First-principles data

| formula | system | theory | remark | intrinsic-atomic-orbital (IAO) charge of As (ground state) [e] |
|---|---|---|---|---|
| Al2O3 on In0.5Ga0.5As(110) | As atom (bonded to 1 Si at 2.42 Å, 1 Ga at 2.48 Å and 1 In at 2.67 Å; bonded to the added Si; 0.5 Å into the In0.5Ga0.5As from the interface) at a Ga dangling bond (backed by three As) with Si in place of the Ga (charge +1; spin moment 1 μB; 1.0 Å into the In0.5Ga0.5As from the interface) in a stack | HSE06 | one small model of the interface; the alloy is an ordered stand-in | -0.22 |